Calculated properties

orthorhombic Pd₅AuIn₆ (Cmmm) by DFT-r2SCAN => unscreened plasma energy of the conduction electrons 7.06 eV, lowest of the three principal unscreened plasma energies 6.72 eV, position of the lowest plasmon resonance 11.36 eV, plasmonic FOM (−Re ε/Im ε) at 633 nm 0.51, solar absorptance of an opaque sample 30 %, daylight transmission at 10 nm thickness 33 %
monoclinic Sr₃Ni₂Sn₃ (C2/m) by DFT-r2SCAN => theoretical band gap with SOC 0.00 eV
NbOICl2 (C2) by DFT-HSE06 => theoretical Eg^dir 2.05 eV, theoretical band gap with SOC 1.92 eV, theoretical direct band gap with SOC 1.92 eV
monoclinic AgMgSn₂Te₄ (P2/m), Mössbauer signal from 119Sn nuclei by r2SCAN+rVV10 => site-averaged isomer shift δIS (CaSnO₃ or SnO₂ reference) 3.23 mm/s
monoclinic KCuMoCl₆ (C2/c) by r2SCAN+U+rVV10 => conduction-band density-of-states effective mass 15 m_e, effective density of states in the conduction band at 300 K 1.4e+21 per cm³, spacing of the two lowest conduction bands in the spin channel of the CBM 0.00 eV, mh* 19 m_e, mh* (DOS) 8.5 m_e, hole effective density of states (Nv) at 300 K 6.2e+20 per cm³
RbPbInBr6 (P-31c) by r2SCAN+rVV10 => dNN(In–Br) 2.69 Å, dNN(Pb–Br) 3.03 Å, dNN(Rb–Br) 3.36 Å
trigonal LiTlTiF₆ (P312) by r2SCAN with spin–orbit coupling => SOC-corrected r2SCAN band gap 3.82 eV
iodopyromorphite (Pb₅(PO₄)₃I) by DFT-r2SCAN => O 2p orbital occupancy per atom 5.0, band center ε_2p − E_VBM of occupied O states -3.72 eV, I 5p orbital occupancy per atom 5.2, band center ε_5p − E_VBM of occupied I states -1.67 eV